First-principles data

DD-PBE0 on HSE06 geometries predicts that nitrogen at an interstitial site (N_i) in zinc-blende silicon carbide (3C polytype, charge +2, spin 1/2, about C2v symmetry, nucleus: C with 4 Si at 1.84 to 1.90 Å, 3.66 Å from the atom with the most spin, mean of 4 alike) has an isotropic HFCC for ¹³C of 6.61 MHz, a b(¹³C) (where A∥ = a + 2b) of 2.78 MHz and a spin density integrated over the atom's Voronoi cell of 0.023 electrons.